First-principles data

C8H6N2O2S4 [P-1] / HSE06+D3 / distance from N to its farthest first-shell neighbor 1.447 Å